Calculated properties

1. orthorhombic Cu-Ag compound Cu3Ag [Pmmm]: r²SCAN 3d-projected electron count per Cu site in the occupied bands 9.8, normalized first moment of the occupied Cu 3d projected density of states about EF -2.82 eV, 4d-projected electron count per Ag site in the occupied bands 9.8, normalized first moment of the occupied Ag 4d projected density of states about EF -5.25 eV
2. monoclinic Sr2YNbO6 (strontium yttrium niobate) [C2/m]: r²SCAN modulus of elasticity in shear 71.0 GPa, E-modulus 184 GPa, Poisson's ratio ν 0.29, D_calc 5.32 g/cm^3, bulk modulus (K) 147 GPa, universal anisotropy index A^U 0.31
3. Sr3Y3MgSe8 [R-3m]: r²SCAN+rVV10 ρλ along the worst axis 47.0 ×10⁻¹⁶ Ω m²
4. BaLaPt2Sb2 [P-3m1]: r²SCAN+rVV10 absorption cross section per unit volume of a small sphere in water from 400 to 700 nm 19 μm²/μm³, absorption cross section per unit volume of a small sphere in water from 700 to 1350 nm 6.9 μm²/μm³
5. rhombohedral Ca-Ni-Pd compound Ca3NiPd8 [R-3m]: r²SCAN partial DOS of Ca 3d states at EF per eV and Ca atom 0.12, partial DOS of Ni 3d states at EF per eV and Ni atom 0.83, partial DOS of Pd 4d states at EF per eV and Pd atom 0.37
6. orthorhombic Tm-Ni-Al compound TmNiAl4 [Cmcm]: r²SCAN absorption cross section per unit volume of a small sphere in water from 400 to 700 nm 11 μm²/μm³, absorption cross section per unit volume of a small sphere in water from 700 to 1350 nm 4.5 μm²/μm³
7. monoclinic palladium iridium selenide (PdIr3Se8) [C2/m]: r²SCAN+rVV10 N(EF) with SOC 0.45 per eV per atom
8. tetragonal AgCuZnGeTe4 [I-4]: HSE calculated band-gap energy 0.36 eV
9. K4Y3USe8 [R-3m]: r²SCAN+rVV10 NV (300 K) 8.7e+19 per cm³, energy offset ΔE to the next same-spin valence band 0.00 eV, energy separation between the spin-up and spin-down valence-band maxima 2.07 eV
10. tetragonal La-Pd-Al compound La3Pd12Al [P4/mmm]: r²SCAN nearest-neighbour Pd–Al distance 2.69 Å, Pd–Pd nearest-neighbor distance 2.69 Å, nearest-neighbour La–Pd distance 2.95 Å
11. tetragonal sodium lithium thallium iodide (NaLi2TlI4) [I-42m]: r²SCAN+rVV10 6s-projected electron count per Tl site in the occupied bands 2.0, centre of gravity of the occupied Tl 6s states with respect to the top of the valence band -4.14 eV, 6p-projected electron count per Tl site in the occupied bands 0.9, 5p-projected electron count per I site in the occupied bands 5.6, centre of gravity of the occupied I 5p states with respect to the top of the valence band -1.64 eV
12. rhombohedral Ba2AmB6O12 [R-3]: r²SCAN atomic volume 13.3 A^3/atom
13. tetragonal Sr-Rh-Zn compound Sr2RhZn5 [I4mm]: r²SCAN absorption cross section per unit volume of a small sphere in water from 400 to 700 nm 29 μm²/μm³, absorption cross section per unit volume of a small sphere in water from 700 to 1350 nm 5.3 μm²/μm³
14. rock-salt neptunium antimonide: r²SCAN+rVV10 mean Bader effective charge QB of Np 1.48 e, mean Bader effective charge QB of Sb -1.48 e
15. monoclinic scandium iridium silicide (Sc3Ir2Si4) [C2/m]: r²SCAN ε2 at 3 eV excluding the intraband (Drude) term 14, ε2 at 5 eV excluding the intraband (Drude) term 9.6
16. orthorhombic yttrium gold antimonide (Y5AuSb2) [Pnma]: r²SCAN+rVV10 N(EF) with SOC 0.76 per eV per atom